At the rev-vdW-DF2//ωB97M-V level, the gas-phase reaction AlH2(hfac) → Al(hfac) + H2 (hfac: hexafluoroacetylacetonate) (remark: the same calculation in ωB97M-V missed its lab check on main-group barriers) shows a single-step activation enthalpy at 298 K of 282.0 kJ mol⁻¹.

According to PBE0-D3(BJ)//ωB97X-D3(BJ), the gas-phase reaction HfCp2Cl2 + cyclo[NHSiH2NHSiH2] → Hf(NHSiH2NHSiH2(cyclo[CHCHCHCHCH]))CpCl2 (second reactant: a molecular model of a silazane ring of two Si; surface modeled: silicon nitride) (remark: not checked against measurements; a structure keeps a stray imaginary mode) has an enthalpy barrier at 298 K with respect to the free reactants on the singlet potential energy surface of 82.9 kJ mol⁻¹.

According to CCSD(T)//PBE0-D3(BJ), the gas-phase reaction SiH3N(C(CH3)(NCH(CH3)2))(CH(CH3)2) → HiPr-amd + SiH2 (HiPr-amd: N,N'-diisopropylacetamidine) (remark: the same calculation in ωB97M-V missed its lab check on main-group barriers; the saddle lies below the separated products) has a single-step activation enthalpy at 298 K of 144.7 kJ mol⁻¹.

According to PW6B95-D3(BJ)//ωB97X-D3(BJ), the gas-phase ligand exchange SiBr4 + AlCl3 → SiBr3Cl + AlBrCl2 (remark: not checked against measurements) has an enthalpy barrier at 298 K with respect to the free reactants on the singlet potential energy surface of 47.5 kJ mol⁻¹.

At the RPBE//PBE0-D3(BJ) level, the gas-phase reaction Al(N(CH3)2)2(MeCp) → AlH(N(CH3)2)(MeCp) + CH3NCH2 (remark: the same calculation in ωB97M-V missed its lab check on main-group barriers) shows a single-step activation enthalpy at 298 K of 146.8 kJ mol⁻¹.

According to ωB97M(2)//PBE0-D3(BJ), the gas-phase reaction Sb(OtBu)3 + H2O → Sb(OH)(OtBu)2 + tBuOH (remark: not checked against measurements; the barrier from the reactants' complex may be much higher) has an apparent enthalpy barrier of the single step at 298 K, relative to infinitely separated reactants of 47.1 kJ mol⁻¹.

At the r²SCAN-D4//ωB97X-D3(BJ) level, gas-phase abstraction from SiH(CH$_3$)$_3$ by atomic hydrogen to form SiH(CH$_2$)(CH$_3$)$_2$ and H$_2$ (remark: the same calculation in ωB97M-V missed its lab check on activation energies) shows an activation enthalpy at 298 K relative to the separated reactants on the doublet surface of 8.2 kJ mol⁻¹.

At the ωB97M-V//PBE0-D3(BJ) level, the gas-phase reaction TiCl4 + SiH4 → TiHCl3 + SiH3Cl (remark: not checked against measurements) shows an apparent enthalpy barrier of the single step at 298 K, relative to infinitely separated reactants of 126.6 kJ mol⁻¹, a Δ‡G (one step, 298 K, 1 bar, from separated reactants) of 161 kJ mol⁻¹, a Δ‡G (one step, 500 K, 1 bar, from separated reactants) of 186 kJ mol⁻¹ and a Δ‡G (one step, 700 K, 1 bar, from separated reactants) of 211 kJ mol⁻¹.

According to r²SCAN-D4//PBE0-D3(BJ), the gas-phase reaction Zn(OEt)2 → Zn(OH)(OEt) + C2H4 (remark: not checked against measurements) has a single-step enthalpy barrier at 298 K of 233.2 kJ mol⁻¹.

According to PBE0-D3(BJ)//ωB97X-D3(BJ), gas-phase silyl group transfer between HfCl$_4$ and Si$_2$H$_6$ producing Hf(SiH$_3$)Cl$_3$ and SiH$_3$Cl (remark: not checked against measurements) has an enthalpy barrier at 298 K with respect to the free reactants on the singlet potential energy surface of 138.7 kJ mol⁻¹.

At the r²SCAN-D4//PBE0-D3(BJ) level, the gas-phase reaction SnH3(NEtMe) → SnH4 + MeN=CHMe (remark: not checked against measurements) shows a single-step enthalpy barrier at 298 K of 228.9 kJ mol⁻¹.

At the PW6B95-D3(BJ)//ωB97X-D3(BJ) level, the metathesis reaction Ti(CH$_3$)Cl$_3$ + Si$_2$H$_6$ → TiH(CH$_3$)Cl$_2$ + SiH$_3$SiH$_2$Cl in the gas phase (remark: not checked against measurements; the saddle lies below the separated products) shows an enthalpy barrier at 298 K with respect to the free reactants on the singlet potential energy surface of 107.1 kJ mol⁻¹.